Formula & Symmetry & Case & Theory & Result \\
\hline
TaNb3V2C3 & P3m1 & - & HISS & DOS near EF (about ±0.4 eV) 0.291 states/eV per atom \\
ErPd2In & Fm-3m & (110) surface, 4.7 Å film & PBEsol & net magnetization 0.61 μ_B/atom \\
BaZrPd2Sb2 & P-3m1 & (11-20) surface, 4.6 Å film & HSE06 & CBM depth below vacuum 3.50 eV \\
lithium thallium selenide (LiTlSe₂) & I4̄2d & (110) surface, slab thickness = 8.4 Å & vdW-DF3-opt1 & valence band maximum below the vacuum level 6.09 eV \\